{"compound": "polar orthorhombic HfO₂ (space group 29) with cation-site Sc at 6.25% and compensating O vacancies on 1.56% of the O sublattice", "system": "(001) film at +2% biaxial strain, one quasi-random Hf30Sc2O63 cell", "method": "r2SCAN+rVV10", "mean interatomic distance from O to its bonded neighbors [Å]": 2.140}